{"compound": "amorphous SiO2 surface with 4.1 OH groups per nm²", "system": "band of the C-C stretch of CH2 bonded to C and Si (mixed with the C-C stretch of CH3 bonded to C; one mode per cell) at the reacting site after the step O-H* + Si(nPr)Cl3 → O-Si(nPr)Cl2* + HCl, 1.5 nm² cell", "method": "rev-vdW-DF2", "remark": "one small patch, and a learned potential made the glass; the product may have lower forms", "mean internuclear distance r of the bonds taking part in the stretch [Å]": 1.539}
{"compound": "β-Si3N4(0001) covered with NH2 (6.0 nm⁻²) and NH (6.0 nm⁻²)", "system": "band of the antisymmetric C-H stretch of CH3 bonded to C (2 modes per cell) at the reacting site after the step N-H* + Si(nPr)(OMe)3 → N-Si(nPr)(OMe)2* + MeOH, 1.5 nm² cell", "method": "GGA-PBEsol", "remark": "the product may have lower forms", "mean internuclear distance r of the bonds taking part in the stretch [Å]": 1.105}
{"compound": "hydroxylated monoclinic HfO2(-111) with terminal and bridging OH densities of 2.3 and 2.3 nm⁻² respectively", "system": "band of the Hf-O stretch of O bonded to three Hf and Si (one mode per cell) at the reacting site after the step O-H* + SiCl4 → O-SiCl3* + HCl, 1.3 nm² cell", "method": "GGA-PBEsol", "remark": "the product may have lower forms", "mean internuclear distance r of the bonds taking part in the stretch [Å]": 2.303}
{"compound": "bare silicon (001) surface with a 2×1 reconstruction", "system": "band of the antisymmetric Si-Cl stretch of Cl bonded to Si (2 modes per cell) at the reacting site after the step SiHCl3(g) → SiCl3* + H* (at the two atoms of one dimer (bare Si and bare Ge)), 2.4 nm² cell", "method": "GGA-PBEsol", "remark": "the product may have lower forms", "mean internuclear distance r of the bonds taking part in the stretch [Å]": 2.053}
{"compound": "clean (110) surface of molybdenum", "system": "band of the symmetric Mo-N stretch of NH2 bonded to two Mo (2 modes per cell) at the reacting site after the step N2H4 → NH2* + NH2* (N2H4 dissociates at its N-N bond), 1.1 nm² cell", "method": "rev-vdW-DF2", "remark": "the product may have lower forms", "mean internuclear distance r of the bonds taking part in the stretch [Å]": 2.178}
{"compound": "amorphous InGaZnO4 surface with 6.9 OH groups per nm²", "system": "band of the symmetric C-H stretch of CH3 bonded to Si (the higher in wavenumber of 2 such; one mode per cell) at the reacting site after the step O-H* + O-SiMe2(NMe2)* → (O)2SiMe2* + HNMe2 (earlier: SiMe2(NMe2)2 binds at O-H and loses NMe2 as HNMe2), 1.2 nm² cell", "method": "r2SCAN+rVV10", "remark": "one small patch, and a learned potential made the glass; the product may have lower forms", "mean internuclear distance r of the bonds taking part in the stretch [Å]": 1.094, "interatomic force constant along the bond axis, from the Cartesian Hessian [eV/Å²]": 30.1}